DFT results

r²SCAN+rVV10 gives a surface W atom (bonded to H and 10 W, and to C of the adsorbate; level with the adsorbate-free surface's top heavy atom; one of 2 alike) beside the adsorbed product of the step InMe3 → InMe2* + Me* on clean (110) surface of tungsten (coverage 0.88 per nm²) (remark: the product may have lower forms) a bond length W-H of 2.20 Å, a shortest bond length W-W of 2.69 Å, a longest bond length W-W of 3.16 Å and a bond length W-C (to the adsorbate) of 2.40 Å.